formula	space group	theory	remark	result
CrZnSSe	Cm	MACE-MPA-0 (machine-learned potential)	not the ground state; doubtful	shear modulus (Hill average) 18.78 GPa; Young's modulus (Hill average) 50.46 GPa; highest zone-centre vibration of the computed cell 256.6 cm⁻¹; Poisson's ratio (Hill average) 0.343; longitudinal speed of sound in a polycrystal 4.328 km/s; transverse speed of sound in a polycrystal 2.115 km/s
Te₂MoO₉	#164	MACE-MPA-0 (machine-learned potential)	-	shear modulus (Hill average) 102.7 GPa; Young's modulus (Hill average) 253.6 GPa; elastic constant C11 290.2 GPa; elastic constant C12 72.79 GPa; elastic constant C13 117.3 GPa; elastic constant C33 238.7 GPa
Sc₂Ag₂Sn	#127	PET-OMat-S (machine-learned potential)	-	shear modulus (Hill average) 34.62 GPa; Young's modulus (Hill average) 90.42 GPa; elastic constant C11 112.4 GPa; elastic constant C12 62.88 GPa; elastic constant C13 59.03 GPa; elastic constant C33 112.5 GPa
V₄In₂BO	#164	PET-OMat-S (machine-learned potential)	doubtful: it relaxed to a cell whose proportions differ from the given one's by over 8%	shear modulus (Hill average) 45.07 GPa; Young's modulus (Hill average) 117.0 GPa; elastic constant C11 148.4 GPa; elastic constant C12 74.96 GPa; elastic constant C13 57.93 GPa; elastic constant C33 194.0 GPa
ordered GaP₀.₂₅As₀.₅Sb₀.₂₅	#38	GFN1-xTB (tight binding)	-	shear modulus (Hill average) 28.89 GPa; Young's modulus (Hill average) 74.50 GPa
MoTiS4	Cmmm	PET-OMAD-S (machine-learned potential)	-	shear modulus (Hill average) 38.47 GPa; Young's modulus (Hill average) 102.6 GPa; Poisson's ratio (Hill average) 0.333; longitudinal speed of sound in a polycrystal 6.120 km/s; transverse speed of sound in a polycrystal 3.060 km/s; elastic Debye temperature 387.6 K
NaCl-type magnesium telluride	-	DFT-PBEsol	-	shear modulus (Hill average) 33.16 GPa; Young's modulus (Hill average) 81.58 GPa; highest zone-centre vibration of the computed cell 274.2 cm⁻¹; Poisson's ratio (Hill average) 0.230; longitudinal speed of sound in a polycrystal 4.395 km/s; transverse speed of sound in a polycrystal 2.602 km/s
LaB5C	P4mm	MACE-MPA-0 (machine-learned potential)	-	shear modulus (Hill average) 109.6 GPa; Young's modulus (Hill average) 280.7 GPa; elastic constant C11 441.6 GPa; elastic constant C12 102.9 GPa; elastic constant C13 88.65 GPa; elastic constant C33 477.6 GPa